Simulation summary

| Formula | Space group | Functional | Lowest direct quasiparticle bandgap at the evGW₀ level [eV] |
|---|---|---|---|
| AgBO4Zn2 | P2_1/c, no. 14 | evGW0 from r²SCAN | 3.85 |
| Cl4Rb2Te | I4/mmm, no. 139 | evGW0 from r²SCAN | 5.01 |